{"compound": "HfB2", "space_group": "No. 191", "system": "W diffusing interstitially", "method": "optB86b-vdW on r²SCAN geometries", "remark": "not checked against measurements; a lower path may be missing", "migration energy in the (001) plane [eV]": 2.32, "upper bound on the migration barrier for three-dimensional diffusion [eV]": 2.65, "interstitial migration energy Em along a path that never takes a substitutional site [eV]": 1.89}
{"compound": "amorphous In2O3", "system": "O atom (bonded to 4 In; 2.61 Å from the defect) at an O vacancy with one H 3.3 Å away (charge -1; as H on metal; the missing O was bonded to 3 In; the metals nearest to the vacant site are In at 1.4 Å, In at 1.9 Å, In at 2.3 Å, In at 3.1 Å and In at 3.8 Å)", "method": "DFT-r2SCAN", "remark": "such values missed their lab check; a learned potential made the glass; metals trap two of the electrons, and in HSE06 such forms are almost never as stable as charge +1; the sign means little, as η is near 1", "¹⁷O quadrupolar coupling constant C_Q [MHz]": -2.15, "EFG tensor asymmetry": 0.98}
{"compound": "direct dissociation of CO* to adsorbed C and adsorbed O over Rh(100)", "method": "RPBE//rev-vdW-DF2", "remark": "not checked against measurements", "ΔEr (each adsorbed species calculated separately) [eV]": 0.64}
{"compound": "elementary step SiCl3(ads) → SiCl2(ads) + Cl(ads) on SiCl-precovered (5.7 nm⁻²) δ-Ni2Si(100) with Ni termination, indexed in the b < a < c setting", "system": "1.05 nm² cell", "method": "rev-vdW-DF2", "remark": "this method missed its lab check on clean surfaces' barriers; the layer rearranges into a higher form than its reference, and a lower one may exist", "forward barrier Ea,fwd, referenced to the adsorbed reactant [eV]": 0.10, "Ea of the reverse step, with the products adsorbed apart as the reference [eV]": 0.55, "ΔEa,app (covered − clean), with gas-phase reference states [eV]": 1.08}
{"compound": "Zr on B's site in free-standing monolayer h-BN", "method": "r²SCAN+rVV10 + SOC", "remark": "the conduction band edge is a weakly bound state; such values missed their lab check", "(+/0) donor level below the conduction band [eV]": 3.66}
{"compound": "thermal ALD of NiSi on Ni/Si-terminated NiSi(010) (axes b < a < c) from Ni(acac)2, then SiH3Cl", "system": "doses: 10 Pa for 2 s then 100 Pa for 10 s, with 5 s purges, acac: acetylacetonate", "method": "a mean-field microkinetic model on RPBE//rev-vdW-DF2 (worse than guessing on published processes)", "remark": "this model missed its lab check; may include a sideways shift of the top layer, which this method favours; the precursor already loosens a ligand as it lands; the model has no sink for the precursor's carbon, so any that stays limits growth; saturation is unsure, as dense layers rebuild the surface; no growth of NiSi, with solid SiO2 favoured; that may be false, as this functional puts deposition too far uphill", "net Ni loading per cycle at T = 400 °C [atoms/nm²]": 0.00, "net Si loading per cycle at T = 400 °C [atoms/nm²]": 0.00}
{"compound": "H interstitial near the HfO2/GaAs(110) interface", "system": "5.4 Å into the amorphous HfO2 from interface 1, the upper (110) face of GaAs against HfO2, bonded to 1 O at charge +1, bonded to 2 Hf at charge -1", "method": "DFT-HSE06", "remark": "one site in one model; the H stays a proton, with its electrons on the stack's own atoms; this method missed its lab check", "A_iso(177Hf) of the atom with the highest spin population, q = 0 [MHz]": 237.9}
{"compound": "WSi2", "space_group": "No. 139", "system": "C trapped at a vacancy of Si, C next to 1 Si and 4 W, including the vacancy's formation, C taken from diamond, removed Si referred to the pure element", "method": "PBEsol on rescaled r²SCAN geometries", "remark": "not checked against measurements; vacancy energies converge slowly with the cell's size in this crystal", "E_sol (no ZPE) [eV]": 3.80}